ThRu$_3$B$_2$ (space group #191), neutral missing thorium atom, calculated in a cell of 36 atoms by r2SCAN+D3(BJ)-ATM => density of electronic states g(E) within roughly 0.4 eV on either side of the Fermi level 0.626 states/eV per atom
HfZr$_4$Ti$_2$N$_7$ (space group #8) by SevenNet-l3i5 (machine-learned potential) => isotropic shear modulus μ (Hill approximation) 126.5 GPa, polycrystalline Young's modulus (Hill) 323.5 GPa, Poisson's ratio ν$_H$ in the Hill approximation 0.279
Si7C (space group P-43m) by DFT-LDA => density of electronic states g(E) within roughly 0.4 eV on either side of the Fermi level 0.085 states/eV per atom
In2AsP (space group P-4m2) by DFT (PBEsol) => cell parameter a 4.231 angstrom, lattice parameter c 5.981 angstrom
WSSe (space group R3m), sheet, 4 layers by PET-OMat-S+D3(BJ) (machine-learned potential) => cleaving energy 0.58 J/m^2
TiP-type ZrAs (space group P63/mmc), neutral As vacancy (site 2 of 2), 32-atom cell by r2SCAN meta-GGA => density of electronic states g(E) within roughly 0.4 eV on either side of the Fermi level 0.404 states/eV per atom
HgMg3S2Se2 (space group P3m1), (11-20) surface, 10.4 Å film by r2SCAN meta-GGA => E$_{vac}$ − E$_{CBM}$ 3.95 eV
Zr$_2$AlC MAX phase, nitrogen-for-carbon substitution, 1/8 substitution by r2SCAN meta-GGA => density of electronic states g(E) within roughly 0.4 eV on either side of the Fermi level 0.334 states/eV per atom